{"compound": "ReB2-type tungsten diboride", "method": "DFT-r2SCAN", "incompressibility [GPa]": 323}
{"compound": "cobalt monoboride (CoB)", "space_group": "I41/amd", "method": "DFT-r2SCAN", "incompressibility [GPa]": 309}
{"compound": "ZnWMoO7", "space_group": "P21", "method": "DFT-r2SCAN", "incompressibility [GPa]": 93}
{"compound": "KGdPdO3", "space_group": "C2/m", "method": "DFT-r2SCAN", "incompressibility [GPa]": 86}
{"compound": "BaCu6As2", "space_group": "P4/mmm", "method": "DFT-r2SCAN", "incompressibility [GPa]": 76}
{"compound": "orthorhombic gadolinium chromite", "method": "DFT-PBE", "incompressibility [GPa]": 184}
{"compound": "CrWO4F2", "space_group": "P1", "method": "r²SCAN+U", "incompressibility [GPa]": 43}
{"compound": "GdFeO3-type barium zirconium sulfide", "method": "DFT-r2SCAN", "incompressibility [GPa]": 76}
{"compound": "alpha-Zr2N2S", "method": "r²SCAN+rVV10", "incompressibility [GPa]": 172}
{"compound": "Ba2TaO3(BO3)", "space_group": "Cc", "method": "DFT-r2SCAN", "incompressibility [GPa]": 99}
{"compound": "double perovskite Ba2GdRuO6", "method": "DFT-r2SCAN", "incompressibility [GPa]": 147}
{"compound": "LiBaSb", "space_group": "P63/mmc", "method": "DFT-r2SCAN", "incompressibility [GPa]": 32}
{"compound": "Cs2MnVF6", "space_group": "P4/mmm", "method": "r²SCAN+U", "incompressibility [GPa]": 71}
{"compound": "Re2Co3Be", "space_group": "P63/mmc", "system": "no spin", "method": "DFT-r2SCAN", "incompressibility [GPa]": 324}
{"compound": "LaNi", "space_group": "Cmcm", "method": "DFT-r2SCAN", "incompressibility [GPa]": 54}
{"compound": "TiPtBe", "space_group": "Pnma", "method": "DFT-r2SCAN", "incompressibility [GPa]": 169}
{"compound": "SrHF", "space_group": "P4/nmm", "method": "DFT-r2SCAN", "incompressibility [GPa]": 48}
{"compound": "La5V4N10", "space_group": "I4/mmm", "method": "DFT-PBE", "incompressibility [GPa]": 150}
{"compound": "Th2ScH6", "space_group": "I4/mmm", "method": "r²SCAN+rVV10", "incompressibility [GPa]": 94}
{"compound": "Na2PtAs2", "space_group": "Cmcm", "method": "r²SCAN+rVV10", "incompressibility [GPa]": 34}
{"compound": "VMoN2", "space_group": "P63/mmc", "method": "DFT-PBE", "incompressibility [GPa]": 343}
{"compound": "RbNaCu2O4", "space_group": "Cmmm", "method": "r²SCAN+rVV10", "incompressibility [GPa]": 45}
{"compound": "HfRe2", "space_group": "Fd-3m", "method": "DFT-r2SCAN", "incompressibility [GPa]": 273}
{"compound": "Ga(OH)F2", "space_group": "C2/c", "method": "r²SCAN+rVV10", "incompressibility [GPa]": 84}